## the intermediate in the aqueous oxidation of the Si-Si bond of Si(SiH3)(SnH3)(OH)-SiH3 (a cluster model of SiGeSn) by peracetic acid, 3 further explicit waters, etchant at 1 mol/L, multistep oxidation; at this point: adduct
B3LYP-D4/C-PCM results
Si–Si distance to the leaving group: 2.337 Å